Calculated properties

r2SCAN gives RbNiF6 in R-3m a formation energy of -1.85 eV atom⁻¹. r2SCAN predicts that orthorhombic HfZrLiCuSn4 in Pmm2 has a volume of 20.2 Å3/atom. SevenNet-0 (machine-learned potential) predicts that tetragonal Cs2InH4F in P4/mmm has a wavenumber of the lowest-lying optical phonon at the Brillouin zone centre (negative if imaginary) of 39.06 cm^-1. HSE06 predicts that orthorhombic YbFeIn2 in Cmcm has a magnetic moment of 0.70 μB per atom.